First-principles data

| Formula | Space group | Functional | Result | lab value |
|---|---|---|---|---|
| Co2FeAl | Fm-3m | r2SCAN meta-GGA | interband contribution to ε2 at 3 eV 17; interband contribution to ε2 at 5 eV 5.9 | - |
| Np2BaF11 | Ima2, #46 | r2SCAN+U | magnetic moment per atom 0.4 Bohr magnetons per atom | - |
| ZrScN2 | P4/mmm, #123 | r2SCAN meta-GGA | interband contribution to ε2 at 3 eV 1.9; interband contribution to ε2 at 5 eV 6.1 | - |
| ScIn4Cl7 | C2/m | r2SCAN+rVV10 | nearest-neighbour bond length d(Sc–Cl) 2.47 Å; nearest-neighbour bond length d(In–Cl) 2.78 Å | - |
| TiO2 | Pnma | r2SCAN meta-GGA | B0 26 GPa | TiO2 (rutile, P42/mnm): bulk modulus 217.1 GPa |
| C30H24CoN8O10 | P-1, #2 | r2SCAN+rVV10 | nearest-neighbour bond length d(O–H) 1.00 Å; nearest-neighbour bond length d(N–H) 1.06 Å; nearest-neighbour bond length d(C–H) 1.08 Å; nearest-neighbour bond length d(C–O) 1.25 Å; first-neighbor distance r(N–N) 1.26 Å; nearest-neighbour bond length d(C–N) 1.34 Å | - |
| Co2YLaGe2C | Cm, #8 | r2SCAN meta-GGA | elastic stiffness constant C44 84.4 GPa; elastic stiffness constant C55 46.4 GPa; elastic stiffness constant C66 55.6 GPa; elastic stiffness constant C15 1.9 GPa; elastic stiffness constant C25 7.0 GPa; elastic stiffness constant C35 -31.0 GPa | - |
| MnSnO5P | P-1, #2 | HSE06 hybrid DFT | computed Eg 2.3 eV | - |
| MoTa4Se9S | R3m, #160 | r2SCAN+rVV10 | logarithmic volume derivative of the magnetic moment 1.30; bulk modulus (K) 37.0 GPa | - |
| Ca5Te4Se | Immm, #71 | r2SCAN+rVV10 | per-atom electron population of the occupied Te(5s) states 1.8; centroid of the occupied Te 5s PDOS (E_VBM = 0) -10.14 eV; per-atom electron population of the occupied Te(5p) states 5.4; centroid of the occupied Te 5p PDOS (E_VBM = 0) -1.68 eV; per-atom electron population of the occupied Se(4p) states 5.4; centroid of the occupied Se 4p PDOS (E_VBM = 0) -2.01 eV | - |
| Cu3POSe3 | Cm, #8 | r2SCAN meta-GGA | electron effective mass along b 0.16 m₀; effective mass mn* for electrons 8° away from the c axis 0.30 m₀; effective mass of conduction electrons along a direction inclined 8° to the reciprocal lattice vector a* 0.50 m₀ | - |
| CoNi2Te2 | Ibam, #72 | r2SCAN meta-GGA | mean Bader basin volume V_Bader of Ni 12.6 Å³; mean Bader basin volume V_Bader of Co 11.4 Å³; mean Bader basin volume V_Bader of Te 22.1 Å³ | - |
| Ti9ScN9 | P-1, #2 | r2SCAN meta-GGA | elastic stiffness constant C11 486 GPa; elastic stiffness constant C12 153 GPa; elastic stiffness constant C13 145 GPa; elastic stiffness constant C22 490 GPa; elastic stiffness constant C23 134 GPa; elastic stiffness constant C33 491 GPa | - |
| AlW3 | Cmmm, #65 | r2SCAN meta-GGA | mean ε2 over 800–2500 nm (interband only, no Drude term) 29 | - |
| Sc6MnIn2 | P-62m | r2SCAN meta-GGA | per-atom electron population of the occupied Sc(3d) states 1.8; EF-referenced center of mass of the occupied Sc 3d partial DOS -1.23 eV; per-atom electron population of the occupied Mn(3d) states 5.6; EF-referenced center of mass of the occupied Mn 3d partial DOS -3.08 eV; per-atom electron population of the occupied In(5s) states 1.3; EF-referenced center of mass of the occupied In 5s partial DOS -5.72 eV | - |
| TiCrN | P4/nmm, #129 | r2SCAN meta-GGA | modulus of rigidity 158 GPa; E-modulus 371 GPa; negative ratio of transverse to axial strain 0.17; ρ_calc 5.87 g/cm^3; bulk modulus (K) 187 GPa; elastic anisotropy (universal index) 0.11 | - |